Calculated properties

Task: estimate the DD-PBE0 on HSE06 geometries result for a vanadium dopant on an aluminum site in corundum (Al2O3) (Q = 0, S = 1, ~C3).
Answer: total aluminum spin population 0.02 electrons, total oxygen spin population 0.14 electrons and total vanadium spin population 1.84 electrons

Q: What does PBEsol on HSE06 geometries give for Ca on Al's site next to Hf on Al's site in wurtzite AlN (space group P63mc) (charge -1, spin 1/2, about C1 symmetry)?
A: The total aluminum spin population is 0.34 electrons, the total calcium spin population is 0.05 electrons, the total hafnium spin population is 0.26 electrons and the total nitrogen spin population is 0.35 electrons.